compound & symmetry & system & theory & remark & energy of formation [eV] \\
\hline
fluorite-type strontium dichloride & - & v_{Sr}⁰ center, 24-atom cell, Sr-rich & LAK & doubtful: it includes the strain energy of another functional's geometry & 11.32 \\
Zr4Ru2N & Fd-3m & neutral Zr vacancy (6-fold site), 28-atom cell, from the pure elements & LAK & doubtful: it includes the strain energy of another functional's geometry & 2.37 \\
As₄Be₂GeSi & I-4, tetragonal & v_{Si}⁰ center, 40-atom cell, from the pure elements & GGA-PBEsol & - & 3.54 \\
Ga₄N₃P & P-43m, cubic & v_{P}⁰ center, 64-atom cell, from the pure elements & MACE-MPA-0 (machine-learned potential) & - & 1.37 \\
icosahedral boron arsenide (B₆As) & - & B_{As}⁰ center, 28-atom cell, As-rich & GGA-PBE & - & 3.92 \\
ordered Sn₀.₁₂₅Si₀.₈₇₅ & P3m1, trigonal & v_{Sn}⁰ center, 32-atom cell, Sn-rich & SevenNet-0 (machine-learned potential) & - & 1.29 \\
SnSSe & P3m1 & neutral S-on-Se antisite (site 2 of 2), 24-atom cell, from the pure elements & MACE-MPA-0+D3(BJ) (machine-learned potential) & - & -0.27 \\
1T-titanium(IV) selenide & - & Cuᵢ⁰ center, 27-atom cell, from the pure elements & r²SCAN+D3(BJ) & - & 0.06 \\